Computed values

* BaSrZr₂O₆ (Imm2, no. 44): PET-MAD-S 1.6 (machine-learned potential) mean atomic volume 14.4 Å3/atom
* zincblende GaSb: rev-vdW-DF2 mean atomic volume 30.1 Å3/atom